Simulation summary

| Crystal | Symmetry | System | Theory | Vacuum work function [eV] |
|---|---|---|---|---|
| La3Co2TlSn6 | Cmmm | (021) surface | r2SCAN+rVV10 | 3.19 |
| orthorhombic WHfSi(112) surface | Pnma, #62 | - | DFT (r2SCAN) | 4.31 |
| tetragonal ordered ScSe0.8S0.2(001) surface | I4/m, #87 | - | DFT (r2SCAN) | 2.97 |
| NaIrIn5 | P4/mmm | (101) surface | DFT (r2SCAN) | 3.43 |